compound  space group  case  method  remark  surface energy per unit area [J m-2]
Y2InSn2  P4/mbm  (100) surface, 15.4 Å film  LDA  doubtful: it includes the strain energy of another functional's geometry  0.97
Hf2NbAg  P4/mmm  (1 1 0) surface, 4.8 Å thick film  r²SCAN+D3(BJ)+SOC  doubtful: it includes the strain energy of another functional's geometry  2.16